Calculated properties

[rev-vdW-DF2] a 3-layer stack of InSe in AbbA BccB CaaC stacking, sites lettered from the bottom, anions in capitals, doped by two symmetric gates, carriers at 300 K, atoms held fixed, steps are vacuum above minus below, each extrapolated to the plane midway between the outermost atoms (remark: the same calculation in r2SCAN+rVV10 missed its lab check): electrostatic potential jump at a sheet electron density of 3×10¹³ cm⁻² = -29.2 mV
[rev-vdW-DF2] WSe₂ (3 layers, stacked AbA BcB CaC), site letters run upward, anions uppercase, doped between two symmetric gate electrodes, Fermi statistics at 300 K, nuclei fixed, step = V_above − V_below with each vacuum potential extrapolated to mid-height between the outermost atoms (remark: the same calculation in r2SCAN+rVV10 missed its lab check): electrostatic potential jump at a sheet electron density of 3×10¹³ cm⁻² = -34.9 mV